CsSmCdSe$_3$ in Cmcm, orthorhombic by r2SCANh (remark: 4f levels left out) → calculated band-gap energy 3.15 eV; vs experiment: band gap = 2.45 eV (single crystal, (001) face)
chalcopyrite CuGaTe$_2$ by HSE06, corrected for spin-orbit coupling → calculated band-gap energy 1.09 eV; vs experiment: band gap = 1.23 eV (chalcopyrite)
Na$_2$CdSnS$_4$ in C2, monoclinic by PBE0 → calculated band-gap energy 3.76 eV
A-type Pr2O3 in P-3m1 by revPBE (remark: 4f levels left out) → calculated band-gap energy 3.78 eV; vs experiment: band gap = 3.8 eV (hexagonal)